an SnS-type monolayer of PbGeTe2 (Ge and Te above, Pb and Te below), in a form with the polar displacement along the diagonal, on its own relaxed lattice; DFT-LDA (remark: not checked against measurements); total-energy difference E − E(polar) 8.13 meV per 4-atom cell